Formula; Space group; System; Theory; Remark; m_e* [m₀]
TiSiC2; R3m; -2% biaxial strain in the (0001) plane; PBEsol; doubtful; 0.70
W2TeO9; No. 65; [100] axis strained by -3.6%, remaining dimensions unchanged; PBE; doubtful; 0.26